monoclinic ordered InP0.5As0.5 (Cm), phosphorus-site carbon (CP) (site 1 of 4), substituted fraction x = 1/8
functional: DFT (r2SCAN)
lattice constant a: 13.98 Å
lattice constant b: 4.179 Å
lattice constant c: 14.64 Å
mean distance from the doped site to its 4 nearest neighbours: 2.224 Å
change in volume per atom: -2.724 %

tetragonal CaIn5Pd (P4/mmm), neutral indium vacancy (VIn) (12-fold site), supercell of 28 atoms
functional: DFT-PBEsol
density of states within about 0.4 eV of the Fermi level: 0.382 states/eV per atom